With HSE06+D3(BJ), we obtain for SiTe2 (P21/c) a theoretical minimum direct energy gap of 1.912 eV.

With MACE-MPA-0 (machine-learned potential), we obtain for Zn4HgTe5 (R3m) a formation energy of -0.42 eV per atom.

Calculations on hexagonal Ti6HfSiC4 (P-6m2, No. 187) with HSE06 hybrid DFT yield a formation energy of -0.86 eV per atom.

Calculations on rhombohedral CsRbHCl (R3m, No. 160) (biaxially strained by +0.8% in the (0001) plane) with HSE06 hybrid DFT yield an out-of-plane strain normal to (0001) of -0.646 %.